Compound & Space group & System & Functional & Remark & Result \\
\hline
4H-silicon carbide & P6$_3$mc & complex of O substituting for C and P substituting for Si, ground-state configuration in each charge state & r²SCAN & not checked against measurements & relaxation volume (charge +1, Fermi level at the valence band top) 0.9 Å³; relaxation volume (charge +1, Fermi level at the conduction band bottom) 1.2 Å³; slope of the formation energy with tensile biaxial strain in the (001) plane (charge +1, Fermi level at the valence band top) -120 meV/%; slope of the formation energy with tensile strain under uniaxial stress along [100] (charge +1, Fermi level at the valence band top, minimum over orientations) -104 meV/%; slope of the formation energy with tensile strain under uniaxial stress along [100] (charge +1, Fermi level at the valence band top, maximum over orientations) 63 meV/% \\
Si (silicon) & - & complex of an interstitial C atom and an interstitial N atom, ground-state configuration in each charge state & DD-r2SCAN & - & relaxation volume (charge -1, Fermi level at the valence band top) 15.4 Å³; relaxation volume (charge -1, Fermi level at the conduction band bottom) 18.1 Å³; slope of the formation energy with tensile biaxial strain in the (001) plane (charge -1, Fermi level at the valence band top, minimum over orientations) -227 meV/%; slope of the formation energy with tensile biaxial strain in the (001) plane (charge -1, Fermi level at the valence band top, maximum over orientations) 93 meV/%; slope of the formation energy with tensile strain under uniaxial stress along [110] (charge -1, Fermi level at the valence band top, minimum over orientations) -178 meV/%; slope of the formation energy with tensile strain under uniaxial stress along [110] (charge -1, Fermi level at the valence band top, maximum over orientations) 55 meV/% \\
HfO2 & Pca21 & interstitial Mo, in the lowest form on its migration path & HSE & a rival form or path lies close; not checked against measurements & relaxation volume (charge +2, Fermi level at the valence band top) 15.1 Å³; relaxation volume (charge +2, Fermi level at the conduction band bottom) 17.9 Å³ \\